Simulation summary

crystal; space group; method; alloy formation enthalpy from the R-3m parent compounds AuAlS2 and AuAlSe2 [meV atom⁻¹]
AuAlSeS; Cm; DFT-LDA; 6.064